{"formula": "ZrSe2I2", "sg": "C2/m", "xc": "r²SCAN+rVV10", "volume [A^3/atom]": 33}